With HSE06, we obtain for monoclinic Sc4SiGeS2 (space group P2/m) (remark: doubtful: it includes the strain energy of another functional's geometry) a formation energy of -1.43 eV per atom.
With HSE06, we obtain for trigonal Hg3Cd3SSe5 (space group P3m1) a formation energy of -0.51 eV per atom.
Calculations on hexagonal LuSeH (space group P-6m2) with WC yield a formation energy of -1.43 eV per atom.
With LDA, we obtain for Pt8Ag (space group I4/mmm) (remark: doubtful: it includes the strain energy of another functional's geometry) a formation energy of 0.06 eV per atom.
Calculations on Sr3Mg3In2Ga (space group P-62m) with LDA yield a formation energy of -0.41 eV per atom.
With PBEsol, we obtain for monoclinic Ag7AuAl2Sb (space group Cm) a formation energy of -0.08 eV per atom.
With PBEsol, we obtain for tetragonal MoNi8 (space group I4/mmm) a formation energy of -0.06 eV per atom.
Calculations on rhombohedral TiCuB (space group R3m) with r²SCAN yield a formation energy of -0.45 eV per atom.